Simulation summary

DFT-HSE06 predicts that rutile VO2 (space group P42/mnm) (+0.75% biaxial strain in the (110) plane) has a largest spin moment on one atom of 0.896 μB, an energy relative to the unstrained cell of 2.297 meV/atom and a mean in-plane stress, positive in tension of 4.976 GPa.
DFT-HSE06 gives orthorhombic O5 Ti1 V2 (space group Cmcm) (lattice fixed to that of Al₂TiO₅) a largest spin moment on one atom of 1.532 μB.